Simulation summary

Task: estimate the GGA-PBEsol result for Cs2GeCl5Br (I4mm) (+3% uniaxial deformation along [001]).
Answer: average volume per atom 30.4 Å³/atom

Q: What does GGA-PBEsol give for La4Bi3Te (Fmmm)?
A: The average volume per atom is 34.6 Å³/atom.